amorphous HfO2 film surface with an areal OH density of 6.7/nm², reaction C3H3N2* + H* → imidazole at a full inhibitor layer of imidazole (bound by imidazole + OH* → C3H3N2* + H2O; 3.3 per nm²), cell footprint 1.19 nm² by transition-state theory on rev-vdW-DF2//r2SCAN+rVV10 (remark: r2SCAN+rVV10 missed its lab check on layers' densities and losses; one patch of a glass that a learned potential made; other bonds change too; the loss may only thin the layer) => log10(r_net / s⁻¹) per site at 150 °C, competing reactions neglected -3.0, log10(r_net / s⁻¹) per site at 250 °C, competing reactions neglected 1.0, log10(r_net / s⁻¹) per site at 350 °C, competing reactions neglected 3.7, log10(r_net / s⁻¹) per site at 450 °C, competing reactions neglected 5.7